Calculated properties

| Compound | Symmetry | Functional | DOS within ~0.2 eV of E_F [states/eV per atom] |
|---|---|---|---|
| As4Mo3Ta | P-6m2, No. 187 | PW91 | 0.407 |